{"compound": "gaseous SiI3OH", "system": "10 Pa in 100 Pa N2", "method": "unimolecular rate theory on ωB97M(2)//PBE0-D3(BJ)", "remark": "the same calculation in ωB97M-V missed its lab check on main-group rates", "log10 of the total one-step unimolecular decomposition rate in s⁻¹ (100 °C)": -18.8, "log10 of the total one-step unimolecular decomposition rate in s⁻¹ (200 °C)": -12.0, "log10 of the total one-step unimolecular decomposition rate in s⁻¹ (300 °C)": -7.6, "log10 of the total one-step unimolecular decomposition rate in s⁻¹ (400 °C)": -4.6, "temperature at which the total one-step unimolecular decomposition rate reaches 0.01 s⁻¹ [°C]": 515}
{"compound": "tetragonal (P42/nmc) ZrO2 with uncompensated O vacancies on 6.25% of the O sites", "system": "relaxed lattice, Zr32O60 simulation cell", "method": "hybrid DFT (HSE06)", "remark": "not checked against measurements", "shortest edge of the pseudocubic cell [Å]": 5.062, "middle edge of the pseudocubic cell [Å]": 5.062, "longest edge of the pseudocubic cell [Å]": 5.174}
{"compound": "reaction of adsorbed Mo(NH2)F with adsorbed H to produce adsorbed Mo(NH2) and HF on the Mo/N-terminated (001) surface of β-Mo2N", "method": "harmonic transition-state theory on rev-vdW-DF2", "remark": "this method missed its lab check on barriers; the saddle is only one stage's, and another may be higher; DFT didn't follow the whole path", "log10 of the forward rate constant in s⁻¹ (200 °C, per site at unit coverages)": -11.3, "log10 of the forward rate constant in s⁻¹ (300 °C, per site at unit coverages)": -6.9, "log10 of the forward rate constant in s⁻¹ (400 °C, per site at unit coverages)": -3.7, "log10 of the backward rate constant in s⁻¹ (300 °C, per site at unit coverages)": 12.2}
{"compound": "breaking of the silicon–silicon bond in SiH3-SiH3 (a molecular model of silicon) by the OH⁻ ion in water", "system": "3 added explicit waters, c(etchant) = 1 mol/L, along the associative path", "method": "LC-ωPBE-D3(BJ)/SMD//B3LYP-D4", "remark": "this method missed its lab check; the change with temperature is unreliable", "log10 of the Eyring rate per bond in s⁻¹ (80 °C, 1 mol/L of etchant)": 3.0}
{"compound": "AlCpI adsorbed on Al/Ir-terminated IrAl(110)", "method": "r2SCAN+rVV10//rev-vdW-DF2", "remark": "the same calculation in rev-vdW-DF2 missed its lab check", "formation energy (against Al(s), CH4(g), HI(g) and H2(g)) [eV]": 1.81}
{"compound": "reaction Al(CH3)3* → Al(CH3)2* + CH3* on Al-terminated θ-CuAl2(001) precovered with 15.7 Al per nm²", "system": "1.46 nm² surface supercell", "method": "harmonic transition-state theory on r2SCAN+rVV10//rev-vdW-DF2", "remark": "the same calculation in rev-vdW-DF2 missed its lab check on clean surfaces' barriers; the surface itself rearranges", "log10 of the backward rate constant in s⁻¹ (300 °C, per site at unit coverages)": 9.0, "log10 of the reaction probability per collision from the gas (300 °C)": 0.0}
{"compound": "the aqueous cleavage of the Si-Si bond of SiH2(SiH3)-SiH3 (a cluster model of silicon) by HF with HCl", "system": "3 further explicit waters, etchant at 1 mol/L, its parts already together, direct path with no adduct", "method": "LC-ωPBE-D3(BJ)/SMD//B3LYP-D4", "remark": "this method missed its lab check; a structure keeps a stray imaginary mode", "Gibbs energy of the reactant complex relative to the separated reactants (25 °C) [kJ/mol]": 29.0}
{"compound": "gas-phase dissociative ionization e⁻ + HfCp2 → HfCp⁺ + Cp + 2 e⁻", "method": "B2GP-PLYP-D3(BJ)//ωB97X-D3(BJ)", "remark": "not checked against measurements; a ground state's spin is unsure", "thermochemical threshold energy at 0 K [eV]": 10.71}